First-principles data

CrHfC2 (R-3m) / DFT-PBE (remark: doubtful) / volume: 10.4 Å³ per atom
trigonal GeSSe3Sn (P3m1), ε_[1-100] = +1%, uniaxial / r2SCAN+D3(BJ) / lattice constant a: 3.694 Å / lattice constant c: 12.19 Å / density: 5.340 g/cm³ / mean distance to the nearest neighbour: 2.591 Å / shortest distance from Sn to its first shell of neighbours: 2.576 Å / longest distance from Sn to its first shell of neighbours: 2.677 Å
tetragonal Ba2InNbO6 (P4/mmm) / DFT-r2SCAN / lattice constant a: 4.141 Å / lattice constant c: 8.430 Å / density: 6.645 g/cm³ / mean distance to the nearest neighbour: 2.183 Å
rhombohedral Li2MoO6Zr (R3), [11-20], [0001] shear strain component = +4.5% / PET-OMat-S (machine-learned potential) / energy relative to the unstrained cell: 3.960 meV/atom / shear stress: 2.657 GPa
trigonal CdPtSe2 (P-3m1) / DFT-PBE / formation energy: -0.21 eV per atom
orthorhombic InSeTeTl (Ima2), (010) in-plane biaxial strain of -1% / DFT-PBEsol (remark: doubtful: the gap is so narrow that the bands may be inverted) / hole mass (harmonic mean over directions): 0.308 m_e
YPt3B (Pm-3m) / DFT-PBE / density of states within about 0.2 eV of the Fermi level: 0.595 states/eV per atom
orthorhombic PbSSeSn (Pmm2), (001) in-plane biaxial strain of -1.5% / DFT (LDA) / volume: 25.0 Å³ per atom
GeSb2S4 (R3m), at 1.5 GPa / rVV10 / volume: 23.4 Å³ per atom
rhombohedral AlAs2In4P3 (R3m), (0001) in-plane biaxial strain of -1.6% / DFT-PBE / lattice constant a: 4.146 Å / lattice constant c: 52.05 Å / density: 4.688 g/cm³ / mean distance to the nearest neighbour: 2.522 Å / shortest distance from P to its first shell of neighbours: 2.375 Å / longest distance from P to its first shell of neighbours: 2.572 Å
wurtzite CdS (P63mc) / DFT-PBEsol (remark: doubtful) / static dielectric constant: 9.6 [lab value: static permittivity 9.3]
monoclinic Ag2Mg (C2/m) / optB88-vdW / volume: 18.7 Å³ per atom